[DFT (r2SCAN)] MgPd2Ag (P4/mmm, no. 123), lithium-on-palladium substitution (LiPd), 1/16 substitution: substitution energy E_sub = 0.03 eV
[DFT (LDA)] Zr2TiSi2 (P4/mbm, no. 127), vanadium-on-titanium substitution, 1/6 substitution (remark: doubtful: it includes the strain energy of another functional's geometry): substitution energy E_sub = 0.56 eV
[DFT-PBEsol] CaCo2In9 (P6/mmm, no. 191), iron-on-cobalt substitution (FeCo), 1/6 substitution: substitution energy E_sub = 0.43 eV
[DFT-PBEsol] MgAlB4 (P6/mmm, no. 191), indium-on-magnesium substitution (InMg), 1/4 substitution (remark: doubtful): substitution energy E_sub = 2.33 eV
[PET-OMAD-S (machine-learned potential)] Rh5GaS8 (F222, no. 22), nitrogen-on-sulfur substitution (NS) (next to 1 Ga and 3 Rh), 1/16 substitution (remark: doubtful): substitution energy E_sub = 2.28 eV
[hybrid DFT (HSE06)] ordered Sn1.5GeSi0.5N4 (R3m, no. 160), carbon-on-nitrogen substitution (CN) (site 1 of 4), 1/32 substitution (remark: doubtful: it includes the strain energy of another functional's geometry): substitution energy E_sub = 3.82 eV
[r2SCAN+D3(BJ)-ATM] BaSF (C2/m, no. 12), cesium-on-barium substitution (CsBa), 1/8 substitution: substitution energy E_sub = 3.70 eV
[hybrid DFT (HSE06)] Na2H4NiSe2O10 (P-1, no. 2), niobium-on-selenium substitution (NbSe), 1/4 substitution (remark: doubtful: two programs disagree under PBEsol): substitution energy E_sub = -4.60 eV
[r2SCAN+SOC] Ti3Ta4VC4 (P3m1, no. 156), hafnium-on-titanium substitution (Hf(Ti)) (site 1 of 3), 1/12 substitution (remark: doubtful: it includes the strain energy of another functional's geometry): substitution energy E_sub = 0.13 eV
[PBEsol+D3(BJ)] Ga4Al2P3Sb3 (Pm, no. 6), silicon-on-gallium substitution (SiGa) (next to 1 P and 3 Sb), 1/8 substitution (remark: doubtful: it includes the strain energy of another functional's geometry): substitution energy E_sub = 0.84 eV
[DFT-PBEsol] ordered W1.5Mo1.5Al (R32, no. 155), gallium-on-aluminum substitution (GaAl), 1/8 substitution: substitution energy E_sub = 0.26 eV
[WC] K2CuP (Cmcm, no. 63), silver-on-copper substitution (AgCu), 1/8 substitution (remark: doubtful: it includes the strain energy of another functional's geometry): substitution energy E_sub = -0.14 eV
[mBEEF] 211 MAX phase Nb2AlC, lanthanum-on-niobium substitution (LaNb), 1/16 substitution (remark: doubtful: it includes the strain energy of another functional's geometry): substitution energy E_sub = 3.02 eV
[SevenNet-0 (machine-learned potential)] K2TeBr4I2 (I4/m), Bi substituting for Te, 1 in 4: substitution energy E_sub = -1.06 eV
[MACE-MPA-0 (machine-learned potential)] alpha-Ga2O3 (R-3c), Br substituting for O, 1 in 24: substitution energy E_sub = 5.06 eV
[SevenNet-0 (machine-learned potential)] Ti2Rh2CoCuAl2 (P-4m2), Ge substituting for Al, 1 in 8: substitution energy E_sub = 0.70 eV